First-principles data

Q: What does mTASK give for CdCr2TiO6 [R3]?
A: The total magnetic moment per atom is 0.60 μB per atom.